First-principles data

isolated slab with 8 metal-atom layers built from bulk Fm-3m HfO2 in the (111) orientation, pristine surface, fixed symmetry
functional: one-shot HSE06 on r2SCAN+rVV10 orbitals and geometries
remark: not checked against measurements; keeps its phase only while its symmetry is held; the k-mesh can miss a band edge
mean IE of the two faces: 7.92 eV
electron affinity χ (two-surface average): 2.37 eV
calculated band-gap energy (counting any surface states): 5.55 eV

a free-standing (100) film of 2 cation layers cut from polar orthorhombic (Pca21) ZrO2, polar axis c, with 2 H2O taken up on each face per 26 Å² cell
functional: HSE06 on r2SCAN+rVV10 geometries
remark: not checked against measurements; sensitive to the arrangement of H; the k-mesh can miss a band edge
mean IE of the two faces: 7.18 eV
electron affinity χ (two-surface average): 1.27 eV
calculated band-gap energy (counting any surface states): 5.91 eV

isolated slab with 6 metal-atom layers built from bulk ferroelectric Pca21 HfO2 in the (001) orientation, c as the polar axis, 1×2 supercell of area 52 Å², positive and negative faces capped with 2 OH⁻ and 2 H⁺ respectively, 1 Hf replaced by Zr in the cation layer nearest the negative face
functional: r2SCAN+rVV10
remark: not checked against measurements; sensitive to the arrangement of H; the k-mesh can miss a band edge
ionization potential of the positively poled surface: 6.89 eV
ionization energy of the negative polar surface: 5.79 eV
EA of the positively polarized surface: 2.71 eV
EA of the negatively polarized surface: 1.62 eV
calculated band-gap energy (counting any surface states): 4.18 eV